LDA run on Sn3MgO4 in #38 (remark: doubtful: it includes the strain energy of another functional's geometry) finished: formation energy from the elements = -1.79 eV/atom
LDA run on Ni4Zn3Al in #139 finished: formation energy from the elements = -0.40 eV/atom
BEEF-vdW run on Al4NP2Sb in #115 finished: formation energy from the elements = -0.42 eV/atom
PBEsol run on MoRuNi2 in #25 finished: formation energy from the elements = -0.02 eV/atom
r²SCAN run on Zr6ScGa2C3 in #12 finished: formation energy from the elements = -0.70 eV/atom
PBEsol+D3(BJ) run on Al6P2As3Sb in #25 (remark: doubtful: it includes the strain energy of another functional's geometry) finished: formation energy from the elements = -0.33 eV/atom
r²SCAN run on TiGeTe4 in P21212 finished: formation energy from the elements = -0.29 eV/atom
PET-OMat-S (machine-learned potential) run on zinc germanium dinitride in #122 finished: formation energy from the elements = -0.24 eV/atom
r²SCAN run on Ag2HgZrS2TeSe in #1 finished: formation energy from the elements = -0.60 eV/atom
HSE06 run on full-Heusler MgPd2Sb (remark: doubtful: it includes the strain energy of another functional's geometry) finished: formation energy from the elements = -0.80 eV/atom
HSE06 run on TiNi2Si in #194 (remark: doubtful: it includes the strain energy of another functional's geometry) finished: formation energy from the elements = -0.71 eV/atom
HSE06 run on Li5NCl2 in #71 (remark: doubtful: it includes the strain energy of another functional's geometry) finished: formation energy from the elements = -1.18 eV/atom
r²SCAN run on PbCl2-type cadmium difluoride finished: formation energy from the elements = -2.47 eV/atom; vs observed: CdF2 (Fm-3m): formation enthalpy = -164.9 kcal/mol (298 K)
PET-MAD-S 1.6+D3(BJ) (machine-learned potential) run on ZrGe5N8 in R-3m finished: formation energy from the elements = -0.31 eV/atom
LDA run on Cu2ZnSnSe3S in #8 (remark: doubtful: it includes the strain energy of another functional's geometry) finished: formation energy from the elements = -0.40 eV/atom
r²SCAN run on HfTi2Fe in #71 finished: formation energy from the elements = -0.07 eV/atom
HSE06 run on Heusler FeCo2In finished: formation energy from the elements = -0.11 eV/atom
PBEsol run on BeZn4S3Se2 in #160 finished: formation energy from the elements = -0.77 eV/atom
r²SCAN run on CsMgAgSe2 in Cmme finished: formation energy from the elements = -1.14 eV/atom
PBEsol run on Ba4Mg2PdAuSn4 in #44 finished: formation energy from the elements = -0.59 eV/atom
PET-OMAD-S (machine-learned potential) run on Sr2Al2Si2PN5 in #1 finished: formation energy from the elements = -1.16 eV/atom
SCAN run on Y2Sc2SeS3 in #6 (remark: doubtful: it includes the strain energy of another functional's geometry) finished: formation energy from the elements = -2.08 eV/atom
PET-OMAD-S (machine-learned potential) run on InAl4PAs4 in R3m finished: formation energy from the elements = -0.39 eV/atom
WC run on CdSrBiAsO6 in #146 (remark: doubtful: it includes the strain energy of another functional's geometry) finished: formation energy from the elements = -1.54 eV/atom
vdW-DF-cx run on plumbic oxide in #62 (remark: doubtful: it includes the strain energy of another functional's geometry) finished: formation energy from the elements = -0.99 eV/atom; vs observed: PbO2 (tetragonal, P42/mnm): formation enthalpy = -277.4 kJ/mol (298 K)
r²SCAN run on MgRhZn in #189 finished: formation energy from the elements = -0.35 eV/atom
PBEsol run on CaPtF in #166 finished: formation energy from the elements = -2.15 eV/atom
rVV10 run on FeC2N2S2 in #12 (remark: not the ground state) finished: formation energy from the elements = 0.09 eV/atom
PET-OMAD-S (machine-learned potential) run on TiCuAl4 in #156 finished: formation energy from the elements = -0.05 eV/atom
HSE06 run on Ca2AlGeP in P21/m (remark: doubtful: it includes the strain energy of another functional's geometry) finished: formation energy from the elements = -0.83 eV/atom
MS2 run on SrLi2SiTe4 in #23 (remark: doubtful: it includes the strain energy of another functional's geometry) finished: formation energy from the elements = -0.90 eV/atom
PET-OMat-S (machine-learned potential) run on GeMo3C3Sn in #38 finished: formation energy from the elements = 0.57 eV/atom